Simulation summary

Calculations on Al(CH3)2Cl_ad → Al(CH3)Cl_ad + CH3_ad on Br-precovered Al3Ta(110) (Al-term., 7.2 Br_ad/nm²) (lateral cell area: 1.4 nm²) with rev-vdW-DF2 (remark: the barrier may be far too high, as the path may not begin at the reactant's lowest pose; the surface itself rearranges; counts from the reactant's rearranged layer; the top may be too high, as its layer is in a higher form than the reactant's; may include a further rebuilding of the surface) yield a transition-state Al–C bond length for the bond being broken of 3.17 Å, a ν_imag of the transition state (magnitude, slab frozen) of 70 cm⁻¹, a Q_ads^TS (Bader, net) of 0.06 e and a zero-point vibrational energy correction to the forward reaction barrier of 0.00 eV.

Calculations on CH3 transfer from adsorbed Al(Me-amd)(CH3) to the Al/Ru-terminated RuAl(110) surface to form adsorbed Al(Me-amd) (Me-amd: N,N'-dimethylacetamidinate) with rev-vdW-DF2 yield a transition-state Al–C bond length for the bond being broken of 2.39 Å, a ν_imag of the transition state (magnitude, slab frozen) of 73 cm⁻¹, a Q_ads^TS (Bader, net) of 0.78 e and a zero-point vibrational energy correction to the forward reaction barrier of -0.02 eV.

With rev-vdW-DF2, we obtain for the reaction Al(Me-amd)(C2H5)2* → Al(Me-amd)(C2H5)* + C2H5* on Al-terminated Ni2Al3(10-11) (Me-amd: N,N'-dimethylacetamidinate) (remark: further bonds break past the saddle) a transition-state Al–C bond length for the bond being broken of 2.92 Å, a ν_imag of the transition state (magnitude, slab frozen) of 78 cm⁻¹, a Q_ads^TS (Bader, net) of -1.58 e and a zero-point vibrational energy correction to the forward reaction barrier of -0.02 eV.

With rev-vdW-DF2, we obtain for the reaction AlH(CH3)2* → AlH(CH3)* + CH3* on Al/Ni-terminated NiAl(110) precovered with 7.5 CH3 per nm² (0.94 nm² cell) (remark: the barrier may be far too high, as the path may not begin at the reactant's lowest pose; counts from the reactant's rearranged layer; the top may be too high, as its layer is in a higher form than the reactant's) a transition-state Al–C bond length for the bond being broken of 2.57 Å, a ν_imag of the transition state (magnitude, slab frozen) of 131 cm⁻¹, a Q_ads^TS (Bader, net) of 0.02 e and a zero-point vibrational energy correction to the forward reaction barrier of -0.05 eV.

Calculations on the reaction AlCpI* → AlI* + (Cp)* on Al/Cu-terminated η2-CuAl(001) (axes b < c < a) with rev-vdW-DF2 (remark: the saddle has no imaginary mode on a rigid slab) yield a transition-state Al–C bond length for the bond being broken of 3.12 Å and a zero-point vibrational energy correction to the forward reaction barrier of -0.08 eV.

With rev-vdW-DF2, we obtain for Al(C2H5)Br(ads) → AlBr(ads) + C2H5(ads) on Al-terminated ZrAl3-type ZrAl3(110) a transition-state Al–C bond length for the bond being broken of 2.47 Å, a ν_imag of the transition state (magnitude, slab frozen) of 68 cm⁻¹, a Q_ads^TS (Bader, net) of -0.82 e and a zero-point vibrational energy correction to the forward reaction barrier of -0.02 eV.